## 2H-WS2 (P63/mmc), C on S's site
DD-RSH-CAM results
remark: further charges may be stable
acceptor ionization energy (0/1-): 0.76 eV
(0/1-) thermodynamic transition level below the conduction band edge: 0.86 eV

## (0 0 1)-oriented α-Y2TiO5 surface, YO-terminated, with O beneath, from the bulk band edges
r2SCAN results
electron affinity χ: 1.87 eV

## AgAs3O8 (C2/m), (110) surface, ending in half a plane of AgAs over 2 O, from the bulk band edges
r2SCAN results
electron affinity χ: 5.30 eV

## SrYF5 (#15), point defect Zr_{Y}, in the growth limit that most favours this defect
r2SCAN with HSE06 band edges results
formation energy with the Fermi level at midgap: -2.04 eV

## CoPtxSn1−xF6 (x = 0.25) (#148), random substitutional alloy
HSE06 results
theoretical band gap: 3.54 eV

## (0 0 1)-oriented LiNb3O8 surface (#14), O-terminated, with O beneath
r2SCAN results
surface relaxation Δz of the outer O atoms (relative to the slab center, outward positive): 0.01 Å

## (0001)-oriented Sb2Te2S surface (#166), Te-terminated, with Sb beneath, from the bulk band edges
HSE06 results
VBM depth below vacuum: 4.77 eV

## BaCuSF (#129), point defect Ba_{Cu}
DD-RSH-CAM results
remark: further charges may be stable
(1+/0) thermodynamic transition level above the valence band edge: 3.06 eV
donor ionization energy (1+/0): 0.69 eV
acceptor ionization energy (0/1-): 3.32 eV
(0/1-) thermodynamic transition level below the conduction band edge: 0.43 eV
(1-/3-) thermodynamic transition level above the valence band edge: 3.68 eV
(1-/3-) thermodynamic transition level below the conduction band edge: 0.07 eV